Ge(111) whose top-layer Ge atoms each carry one H, etch step (*Ge)SiH2(OH) + H(g) → *Ge• + SiH3(OH)(g) (H• breaking the last Si-Ge back bond, from the Si side), surface unit cell of 1.25 nm² | HSE06-D3(BJ)//r2SCAN+rVV10 (remark: not checked against measurements) | E<sub>ads</sub> before reaction (negative = bound): 0.00 eV | reaction energy from the separated reactants to the separated products: -0.94 eV | reaction energy with products still adsorbed, relative to the separated reactants: -1.29 eV | energy to desorb the gaseous product: 0.35 eV
α-cristobalite SiO<sub>2</sub>(101) with a single-silanol surface concentration of 4.9 × 10¹⁴ cm⁻², reaction In-O-H* + AlMe3 → In-O-AlMe2* + CH4 (next cycle's ligand exchange; following O-H* + InMe3 → O-InMe2* + CH4 and then O-InMe2* + H2O → O-InMe(OH)* + CH4 and then O-InMe(OH)* + H2O → O-In(OH)2* + CH4; the grafted In is bonded to one O and one OH of the surface), 1.63 nm² surface cell | rev-vdW-DF2//r2SCAN+rVV10 (remark: not checked against measurements; the starting surface has a lower form) | adsorption energy E<sub>ads</sub> of the reactant (negative = exothermic): -1.70 eV | reaction energy from separated reactants to separated products: -2.12 eV | relative energy of the adsorbed product state before desorption (separated reactants = 0): -2.28 eV | energy of desorption of the volatile reaction product: 0.16 eV
β-Si<sub>3</sub>N<sub>4</sub>(0001) surface with 6.0 NH<sub>2</sub> and 6.0 NH groups per nm², etch step (*N)SiF3 + HF(g) → *NH + SiF4(g) (HF breaking the last Si-N back bond; once the site has reacted with 2 HF; the site also has a dative bond), surface unit cell of 1.50 nm² | ωB97M-V//r2SCAN+rVV10 (remark: not checked against measurements; other bonds change too; the reference surface relaxed to a lower form) | E<sub>ads</sub> before reaction (negative = bound): -0.69 eV | reaction energy from the separated reactants to the separated products: -0.53 eV